{"compound": "PdCu3SbSe5", "space_group": "Pma2, #28", "method": "r²SCAN+rVV10", "computed VBM–CBM gap [eV]": 0.00}
{"compound": "SnInCuGeAs4", "space_group": "I-4, #82", "method": "HSE06 with spin-orbit coupling", "computed VBM–CBM gap [eV]": 0.00}
{"compound": "tetragonal Na3SbS4", "method": "HSE06", "computed VBM–CBM gap [eV]": 3.17}
{"compound": "ZrCa6Si4", "space_group": "P-43m, #215", "method": "HSE06", "computed VBM–CBM gap [eV]": 1.44}
{"compound": "W4ScB", "space_group": "Cmcm, #63", "method": "r2SCAN", "computed VBM–CBM gap [eV]": 0.00}
{"compound": "LiCuMn3Te4", "space_group": "Pna21", "method": "HSE06", "computed VBM–CBM gap [eV]": 1.23}
{"compound": "Li3In2Se4F", "space_group": "Cm", "method": "r2SCAN", "computed VBM–CBM gap [eV]": 1.94}
{"compound": "Zr3HfTh2Se6S6", "space_group": "P-1, #2", "method": "HSE06", "computed VBM–CBM gap [eV]": 1.18}